According to rev-vdW-DF2, the reaction MoH2(Cp)* → MoH(Cp)* + H* on Mo(111) has a Mo-H distance in the transition state (breaking bond) of 2.52 Å, a magnitude of the transition state's imaginary frequency (rigid slab) of 343 cm-1, a net Bader charge on the adsorbate in the transition state of -0.69 e and a zero-point correction to the forward barrier of -0.04 eV.